DFT results

| Crystal | Space group | Functional | Remark | net magnetic moment μ [μB per atom] |
|---|---|---|---|---|
| V3Be2F13 | No. 166 | r2SCAN+U | the magnetic order is undecided | 0.3 |